DFT results

| formula | space group | method | bulk modulus B0 [GPa] |
|---|---|---|---|
| In3Ga2AlN6 (indium gallium aluminum nitride) | No. 156 | PET-OMat-S (machine-learned potential) | 141 |